Simulation summary

transition-state theory on r2SCAN+rVV10 predicts that the reaction [C2H3O2]* + Hf(NMe2)4 → NMe2* + [C2H3O2]Hf(NMe2)3 (Hf(NMe2)4 = tetrakis(dimethylamido)hafnium) at a full inhibitor layer of acetic acid (bound by AcOH + OH* → C2H3O2* + H2O; 0.7 per nm²) on methylated amorphous SiO2 with 2.8 Si-CH3/nm² and 1.4 OH/nm² (model of SiOCH) (at a gas pressure of 10 Pa, in a 1.45 nm² simulation cell) (remark: not checked against measurements; a higher saddle may lie on the way; an unconfirmed saddle; one patch of a glass that a learned potential made; the by-product is still bonded; the slab may have a lower form; with estimated vibrations) has a log10 of net reaction events per site per second at 150 °C, disregarding competing reactions of -9.5, a log10 of net reaction events per site per second at 250 °C, disregarding competing reactions of -8.7 and a log10 of net reaction events per site per second at 350 °C, disregarding competing reactions of -8.1.
transition-state theory on optB88-vdW//r2SCAN+rVV10 gives the reaction O-H* + Ru(dmpd)2 → O-Ru(dmpd)* + Hdmpd (Ru(dmpd)2 = bis(2,4-dimethylpentadienyl)ruthenium) on a-HfO2 with a surface OH coverage of 6.7 per nm² (at a gas pressure of 10 Pa, in a 1.19 nm² simulation cell) (remark: r2SCAN+rVV10 missed its lab check on sticking probabilities; an approximate top, which may be no true saddle; one patch of a glass that a learned potential made; the saddle may be that of another motion) a log10 of net reaction events per site per second at 150 °C, disregarding competing reactions of -3.4, a log10 of net reaction events per site per second at 250 °C, disregarding competing reactions of -0.5, a log10 of net reaction events per site per second at 350 °C, disregarding competing reactions of -0.2 and a log10 of net reaction events per site per second at 450 °C, disregarding competing reactions of -0.3.
transition-state theory on optB88-vdW//r2SCAN+rVV10 predicts that the reaction [C4H9S]* + HfCl4 → Cl* + [C4H9S]HfCl3 at a full inhibitor layer of butanethiol (bound by BuSH + OH* → C4H9S* + H2O; 5.6 per nm²) on Cu2O(100) surface bearing 5.6 bridging OH groups per nm², representing the native oxide of copper (at a gas pressure of 10 Pa, in a 1.43 nm² simulation cell) (remark: not checked against measurements; from a constrained structure, not a true saddle; the final products' energy is unknown; with estimated vibrations) has a log10 of net reaction events per site per second at 150 °C, disregarding competing reactions of -44.2, a log10 of net reaction events per site per second at 250 °C, disregarding competing reactions of -35.8 and a log10 of net reaction events per site per second at 350 °C, disregarding competing reactions of -30.1.
transition-state theory on r2SCAN+rVV10 gives the reaction Hf(OtBu)4 → Hf(OtBu)3* + OtBu* (Hf(OtBu)4 = tetrakis(tert-butoxo)hafnium) on bare Mo(110) (1.54 nm² cell, gas at 10 Pa) (remark: this method missed its lab check on sticking probabilities) a log10 of net reaction events per site per second at 150 °C, disregarding competing reactions of 4.1, a log10 of net reaction events per site per second at 250 °C, disregarding competing reactions of 4.0, a log10 of net reaction events per site per second at 350 °C, disregarding competing reactions of 4.0 and a log10 of net reaction events per site per second at 450 °C, disregarding competing reactions of 3.9.
transition-state theory on optB88-vdW//r2SCAN+rVV10 gives the reaction [C6H5N]H* + Ru(EtCp)(dmpd) → [C6H5N]Ru(EtCp)* + Hdmpd (Ru(EtCp)(dmpd) = (2,4-dimethylpentadienyl)(ethylcyclopentadienyl)ruthenium) at a full inhibitor layer of aniline (bound by aniline → C6H6N* + ½ H2; 4.5 per nm²) on bare TiN(100) surface (at a gas pressure of 10 Pa, in a 1.78 nm² simulation cell) (remark: not checked against measurements; from a constrained structure, not a true saddle; its electronic state is in doubt; the final products' energy is unknown; with estimated vibrations) a log10 of net reaction events per site per second at 150 °C, disregarding competing reactions of -78.2, a log10 of net reaction events per site per second at 250 °C, disregarding competing reactions of -63.6 and a log10 of net reaction events per site per second at 350 °C, disregarding competing reactions of -53.6.
transition-state theory on r2SCAN+rVV10 gives the reaction [C6H17N2Si]* + HfI4 → I* + [C6H17N2Si]HfI3* at a full inhibitor layer of bis(dimethylamino)dimethylsilane (bound by SiMe2(NMe2)2 → SiC6H17N2* + ½ H2; 1.9 per nm²) on clean Ru(0001) (at a gas pressure of 10 Pa, in a 1.57 nm² simulation cell) (remark: not checked against measurements; a higher saddle may lie on the way; an unconfirmed saddle; the product can fall back, so it assumes a further step that takes 1 s; with estimated vibrations) a log10 of net reaction events per site per second at 150 °C, disregarding competing reactions of -2.8, a log10 of net reaction events per site per second at 250 °C, disregarding competing reactions of -2.8 and a log10 of net reaction events per site per second at 350 °C, disregarding competing reactions of -4.4.
transition-state theory on optB88-vdW//r2SCAN+rVV10 gives the reaction [C4H12NSi]H* + Ru(EtCp)2 → [C4H12NSi]Ru(EtCp)* + EtCpH (Ru(EtCp)2 = bis(ethylcyclopentadienyl)ruthenium) at a full inhibitor layer of bis(dimethylamino)dimethylsilane (bound by SiMe2(NMe2)2 + 2 H* → SiC4H13N* + C2H7N; 2.0 per nm²) on amorphous WO3 with 4.1 OH/nm² (model of the native oxide on W) (at a gas pressure of 10 Pa, in a 1.46 nm² simulation cell) (remark: not checked against measurements; a structure isn't fully relaxed; from a constrained structure, not a true saddle; one patch of a glass that a learned potential made; the final products' energy is unknown; with estimated vibrations) a log10 of net reaction events per site per second at 150 °C, disregarding competing reactions of -45.4, a log10 of net reaction events per site per second at 250 °C, disregarding competing reactions of -37.0 and a log10 of net reaction events per site per second at 350 °C, disregarding competing reactions of -31.2.
transition-state theory on rev-vdW-DF2//r2SCAN+rVV10 predicts that the reaction Mo(CO)6 → Mo(CO)5* + CO* at a full inhibitor layer of pyrrole (bound by pyrrole → C4H4N* + ½ H2; 4.7 per nm²) on clean W(110) (at a gas pressure of 10 Pa, in a 1.48 nm² simulation cell) (remark: not checked against measurements; an unconfirmed saddle; the inhibitors move aside, over an unknown barrier; with estimated vibrations) has a log10 of net reaction events per site per second at 150 °C, disregarding competing reactions of -16.7, a log10 of net reaction events per site per second at 250 °C, disregarding competing reactions of -14.0 and a log10 of net reaction events per site per second at 350 °C, disregarding competing reactions of -12.2.
transition-state theory on ωB97M-V//r2SCAN+rVV10 gives the reaction O-H* + Ru(tmm)(CO)3 → O-Ru(CO)3(tmm·H)* (Ru(tmm)(CO)3 = tricarbonyl(trimethylenemethane)ruthenium) at a full inhibitor layer of butylphosphonic acid (bound by BuPO3H2 + OH* → PC4H10O3* + H2O; 5.4 per nm²) on a-Al2O3 with a surface OH coverage of 7.2 per nm² (at a gas pressure of 10 Pa, in a 1.11 nm² simulation cell) (remark: not checked against measurements; a structure isn't fully relaxed; from a constrained structure, not a true saddle; one patch of a glass that a learned potential made; the final products' energy is unknown; the reference layer relaxed to a lower form; the slab has a lower form; with estimated vibrations) a log10 of net reaction events per site per second at 150 °C, disregarding competing reactions of -157.5, a log10 of net reaction events per site per second at 250 °C, disregarding competing reactions of -127.7 and a log10 of net reaction events per site per second at 350 °C, disregarding competing reactions of -107.5.
transition-state theory on r2SCAN+rVV10 predicts that the reaction [CHO2]* + Hf(NMe2)4 → NMe2* + [CHO2]Hf(NMe2)3* (Hf(NMe2)4 = tetrakis(dimethylamido)hafnium) at a full inhibitor layer of HCOOH (bound by HCOOH → CHO2* + ½ H2; 6.7 per nm²) on clean Cu(111) (at a gas pressure of 10 Pa, in a 1.48 nm² simulation cell) (remark: not checked against measurements; a by-product's leaving isn't counted; from a constrained structure, not a true saddle; other bonds change too; the product can fall back, so it assumes a further step that takes 1 s; with estimated vibrations) has a log10 of net reaction events per site per second at 150 °C, disregarding competing reactions of -9.2, a log10 of net reaction events per site per second at 250 °C, disregarding competing reactions of -8.5 and a log10 of net reaction events per site per second at 350 °C, disregarding competing reactions of -9.2.
transition-state theory on ωB97M-V//r2SCAN+rVV10 gives the reaction [C2F3O2]* + MoO2Cl2 → Cl* + [C2F3O2]MoO2Cl at a full inhibitor layer of CF3COOH (bound by CF3COOH + NH2* → C2O2F3* + NH3; 3.4 per nm²), less one molecule per cell, on amorphous Si3N4 with surface densities of 4.3 NH2 and 4.3 NH per nm² (at a gas pressure of 10 Pa, in a 1.16 nm² simulation cell) (remark: not checked against measurements; its edge-sharing tetrahedra may be unusually reactive; one patch of a glass that a learned potential made; the slab has a lower form; with estimated vibrations) a log10 of net reaction events per site per second at 250 °C, disregarding competing reactions of -10.1, a log10 of net reaction events per site per second at 400 °C, disregarding competing reactions of -8.0 and a log10 of net reaction events per site per second at 550 °C, disregarding competing reactions of -6.7.
transition-state theory on rev-vdW-DF2//r2SCAN+rVV10 predicts that the reaction RuO4 → RuO3* + O* on clean Pt(111) (at a gas pressure of 10 Pa, in a 1.07 nm² simulation cell) (remark: this method missed its lab check on sticking probabilities; a structure isn't fully relaxed; its electronic state is in doubt; the product can fall back, so it assumes a further step that takes 1 s) has a log10 of net reaction events per site per second at 150 °C, disregarding competing reactions of -2.0, a log10 of net reaction events per site per second at 250 °C, disregarding competing reactions of -1.7, a log10 of net reaction events per site per second at 350 °C, disregarding competing reactions of -1.5 and a log10 of net reaction events per site per second at 450 °C, disregarding competing reactions of -1.9.
transition-state theory on r2SCAN+rVV10 gives the reaction O-H* + MoCl5 → O-MoCl4* + HCl at a full inhibitor layer of 3-hexyne (bound by hexyne + H* → C6H11*; 2.7 per nm²), less one molecule per cell, on amorphous MoO3 surface bearing 4.1 OH groups per square nanometer, a model of the native oxide on Mo metal (at a gas pressure of 10 Pa, in a 1.46 nm² simulation cell) (remark: not checked against measurements; from a constrained structure, not a true saddle; one patch of a glass that a learned potential made; the constraint may raise the top; the products lie above the transition state; with estimated vibrations) a log10 of net reaction events per site per second at 250 °C, disregarding competing reactions of 3.2, a log10 of net reaction events per site per second at 400 °C, disregarding competing reactions of 2.4 and a log10 of net reaction events per site per second at 550 °C, disregarding competing reactions of 1.9.
transition-state theory on optB88-vdW//r2SCAN+rVV10 gives the reaction Si-H* + HfCl4 → Si-HfCl3* + HCl on hydrogen-terminated 4H-SiC(0001) surface with one H bonded to each topmost Si (at a gas pressure of 10 Pa, in a 0.98 nm² simulation cell) (remark: r2SCAN+rVV10 missed its lab check on sticking probabilities; on the hexagonally stacked one of this polytype's two terraces; with estimated vibrations) a log10 of net reaction events per site per second at 150 °C, disregarding competing reactions of -29.2, a log10 of net reaction events per site per second at 250 °C, disregarding competing reactions of -23.7, a log10 of net reaction events per site per second at 350 °C, disregarding competing reactions of -19.9 and a log10 of net reaction events per site per second at 450 °C, disregarding competing reactions of -17.2.
transition-state theory on r2SCAN+rVV10 predicts that the reaction Ru(tmm)(CO)3 → Ru(tmm)(CO)2* + CO (Ru(tmm)(CO)3 = tricarbonyl(trimethylenemethane)ruthenium) at a full inhibitor layer of bis(dimethylamino)dimethylsilane (bound by SiMe2(NMe2)2 + H* → SiC4H12N* + C2H7N; 1.9 per nm²) on Ru(0001) surface covered by disordered RuO2 with 3.8 OH/nm² (Ru native-oxide model) (at a gas pressure of 10 Pa, in a 1.57 nm² simulation cell) (remark: not checked against measurements; a spectator ligand has slipped on or left its metal; from a constrained structure, not a true saddle; one patch of a glass that a learned potential made; the constraint may raise the top; the true top may be higher; with estimated vibrations) has a log10 of net reaction events per site per second at 150 °C, disregarding competing reactions of -24.4, a log10 of net reaction events per site per second at 250 °C, disregarding competing reactions of -19.9 and a log10 of net reaction events per site per second at 350 °C, disregarding competing reactions of -16.9.
transition-state theory on rev-vdW-DF2//r2SCAN+rVV10 predicts that the reaction O-[C4H12NSi]* + MoO2Cl2 → O-MoOCl2(O[C4H12NSi])* at a full inhibitor layer of bis(dimethylamino)dimethylsilane (bound by SiMe2(NMe2)2 + H* → SiC4H12N* + C2H7N; 2.3 per nm²), less one molecule per cell, on hydroxylated monoclinic ZrO2(-111), with 4.5 bridging OH per nm² (1.33 nm² cell, gas at 10 Pa) (remark: not checked against measurements; other bonds change too; the product can fall back, so it assumes a further step that takes 1 s; with estimated vibrations) has a log10 of net reaction events per site per second at 250 °C, disregarding competing reactions of -17.7, a log10 of net reaction events per site per second at 400 °C, disregarding competing reactions of -13.7 and a log10 of net reaction events per site per second at 550 °C, disregarding competing reactions of -11.9.